DFT results

crystal, symmetry, functional, remark, result
PuIBrF, R3m, r²SCAN+rVV10, -, NN Pu–F separation 2.40 Å; NN Pu–Br separation 3.06 Å; NN I–F separation 3.26 Å
Sr2NiPt3Ge4, P-4m2, r2SCAN, -, volume-normalised absorption cross-section of a small spherical particle in water over 400–700 nm 29 μm²/μm³; volume-normalised absorption cross-section of a small spherical particle in water over 700–1350 nm 4.9 μm²/μm³
C10H40Mn2N10S6Sn2, P-1, HSE06, -, calculated electronic band gap 3.20 eV
NiHfTe2, Cmce, r²SCAN+rVV10, -, NN Ni–Te separation 2.56 Å; NN Ni–Hf separation 2.64 Å
VCrAs4, Cm, r2SCAN, -, average atomic basin volume of vanadium from Bader analysis 9.8 Å^3; average atomic basin volume of chromium from Bader analysis 10.5 Å^3; average atomic basin volume of arsenic from Bader analysis 19.2 Å^3
Sc4TiAs5, I4/m, r2SCAN, -, NN Ti–As separation 2.64 Å; NN Sc–As separation 2.70 Å
Au3Ga2Te4, C2/c, HSE06, -, calculated fundamental gap including spin–orbit effects 0.00 eV
Pd5Bi4, C2/m, r2SCAN, "metallic, and in good metals electrons carry most of the heat", bulk modulus divided by modulus of rigidity 5.02; longitudinal elastic wave velocity (v_l) 3.35 km s⁻¹; speed of sound (transverse waves) 1.33 km s⁻¹; average sound velocity 1.50 km s⁻¹; Debye temperature T_D 163 K; minimum lattice thermal conductivity 0.44 W/m·K